Calculated properties

[ωB97M-V/SMD//B3LYP-D4] the aqueous cleavage of the Si-H bond of Si(OH)-H on an edge of a ten-atom cage cut from silicon and capped with H, as on a (100) face (a cluster model of silicon) by F⁻ with NH4⁺, 3 further explicit waters, etchant at 1 mol/L, its parts already together, associative path (remark: this method missed its lab check; the change with temperature is unreliable): Δ‡G at 80 °C (greatest increase from the reactants or any preceding local minimum) = 83.8 kJ/mol, log10 k (Eyring, per bond, k in s⁻¹, 80 °C, 1 M preassociated etchant) = 0.5
[ωB97M-V/SMD//B3LYP-D4] aqueous cleavage of the Ti-N bond of Ti(NH2)3-NHTi(NH2)3 (a cluster model of a nitrogen-rich nitride of Ti) by HO2⁻ (keeping its O-O bond), 3 additional explicit water molecules, 1 M etchant, pathway in which the metal first binds the incoming group (remark: this method missed its lab check; the change with temperature is unreliable; the metal has fewer neighbors than in many solids, so may react far more easily than its film; the metal may hold too few waters; ωB97M-V's barriers on metals are below measured ones; forms with a further bridge, which can be much lower, were left out): Δ‡G at 80 °C (greatest increase from the reactants or any preceding local minimum) = 46.2 kJ/mol, log10 of the per-bond transition state theory rate in s⁻¹ at 80 °C in 1 M etchant = 6.0
[ωB97M-V/SMD//B3LYP-D4] the aqueous cleavage of the Si-O bond of Si(OSiH3)(CH3)2-OSiH3 (a cluster model of a low-k organosilicate) by HF2⁻ with NH4⁺, 3 further explicit waters, etchant at 1 mol/L, its parts already together, associative path (remark: this method missed its lab check; the change with temperature is unreliable): Δ‡G at 80 °C (greatest increase from the reactants or any preceding local minimum) = 88.7 kJ/mol, log10 k (Eyring, per bond, k in s⁻¹, 80 °C, 1 M preassociated etchant) = -0.2
[ωB97M-V/SMD//B3LYP-D4] aqueous Ge(OH)3-OGe(OH)3 + H3PO4 reaction (Ge–O cleavage, GeO2 cluster model), without additional explicit water molecules, etchant 1 mol L⁻¹, associative route (remark: this method missed its lab check; the change with temperature is unreliable): Δ‡G at 80 °C (greatest increase from the reactants or any preceding local minimum) = 36.4 kJ/mol, log10 of the per-bond transition state theory rate in s⁻¹ at 80 °C in 1 M etchant = 7.5, Δ‡G at 160 °C (greatest increase from the reactants or any preceding local minimum) = 51.9 kJ/mol, log10 of the per-bond transition state theory rate in s⁻¹ at 160 °C in 1 M etchant = 6.7
[ωB97M-V/SMD//B3LYP-D4] hydrolytic cleavage of Si(CH3)2(OH)-OSiH3 (model cluster for low-k SiOCH) at its Si–O bond with the aid of NH3 in aqueous medium, 3 additional explicit water molecules, 1 M etchant, associative mechanism (remark: this method missed its lab check; the change with temperature is unreliable): Δ‡G at 80 °C (greatest increase from the reactants or any preceding local minimum) = 95.8 kJ/mol, log10 of the per-bond transition state theory rate in s⁻¹ at 80 °C in 1 M etchant = -1.3
[ωB97M-V/SMD//B3LYP-D4] aqueous Sn(OH)3-OSn(OH)3 + H3PO4 reaction (Sn–O cleavage, SnO2 cluster model), 2 additional explicit water molecules, 1 M etchant, pathway in which the metal first binds the incoming group (remark: this method missed its lab check; the change with temperature is unreliable; rough, as its top isn't a saddle; the metal has fewer neighbors than in many solids, so may react far more easily than its film; the metal may hold too few waters; ωB97M-V's barriers on metals are below measured ones; forms with a further bridge, which can be much lower, were left out): Δ‡G at 80 °C (greatest increase from the reactants or any preceding local minimum) = 51.8 kJ/mol, log10 of the per-bond transition state theory rate in s⁻¹ at 80 °C in 1 M etchant = 5.2, Δ‡G at 160 °C (greatest increase from the reactants or any preceding local minimum) = 51.7 kJ/mol, log10 of the per-bond transition state theory rate in s⁻¹ at 160 °C in 1 M etchant = 6.7
[ωB97M-V/SMD//B3LYP-D4] the aqueous cleavage of the Si-O bond of Si(CF3)(OH)2-OSiH3 (a cluster model of a low-k film or a silane's monolayer) by F⁻, 3 further explicit waters, etchant at 1 mol/L, associative path (remark: this method missed its lab check; the change with temperature is unreliable): Δ‡G at 80 °C (greatest increase from the reactants or any preceding local minimum) = 83.3 kJ/mol, log10 of the per-bond transition state theory rate in s⁻¹ at 80 °C in 1 M etchant = 0.5
[ωB97M-V/SMD//B3LYP-D4] OH⁻-induced splitting of Zr(OH)3-OZr(OH)3 (ZrO2 model cluster) at its Zr–O bond under aqueous conditions, without additional explicit water molecules, etchant 1 mol L⁻¹, hydrolysis route (remark: this method missed its lab check; the change with temperature is unreliable; the metal has fewer neighbors than in many solids, so may react far more easily than its film; the metal may hold too few waters; with so few waters the barrier may be far off; ωB97M-V's barriers on metals are below measured ones; forms with a further bridge, which can be much lower, were left out): Δ‡G at 80 °C (greatest increase from the reactants or any preceding local minimum) = 84.5 kJ/mol, log10 of the per-bond transition state theory rate in s⁻¹ at 80 °C in 1 M etchant = 0.4